When monoclinic PrFeSi2 (space group P2_1/m) is calculated with r2SCAN meta-GGA (remark: 4f moments left out), the maximum atomic magnetic moment μ_max is 1.72 μ_B, the magnetisation μ0M is 0.00 T, the absolute DOS spin polarization at EF is 0.0 % and the magnetic energy difference ΔE = E_other − EFM (lowest-energy other order) is -117 meV per magnetic atom.
When cryolite-type Na3GaF6 is calculated with r2SCAN meta-GGA, the net spin moment is 0.00 μB per atom.